Simulation summary

PBEsol + non-self-consistent spin-orbit coupling on rescaled r2SCAN geometries predicts that a suspended (110)-oriented film, 4.03 nm in thickness, of OsAl [Pm-3m, no. 221] (19-layer slab at 300 K, current in the [1-10] direction) (remark: not checked against measurements) has a ballistic conductance per width (Fermi level shifted by -0.2 eV) of 46.3 G₀/nm, a ballistic conductance per width (Fermi level shifted by -0.1 eV) of 44.9 G₀/nm, a ballistic conductance per width (Fermi level shifted by +0.1 eV) of 42.8 G₀/nm and a ballistic conductance per width (Fermi level shifted by +0.2 eV) of 40.6 G₀/nm.